First-principles data

glassy InGaZnO4, reaction Ga-O + HBr → Ga-Br + H-O of one molecule with one Ga-O bond, at one 1.89 Å bond picked as typical, with the attacked Ga bonded to 5 O, and the leaving O to 2 Ga, 1 Zn and 1 In at angles of 97°, 99° and 136° to the bond, in the product by r2SCAN+rVV10 (remark: a learned potential made the glass; other bonds change too; the molecule falls apart with no barrier; the attacked bond doesn't fully break) → Ga–O distance (attacked atom to leaving atom) 1.97 Å, separation between the Ga under attack and the incoming molecule's Br 2.95 Å, d(Br_molecule–H_transferred) 2.94 Å, distance between the leaving-group oxygen and the transferring hydrogen 0.99 Å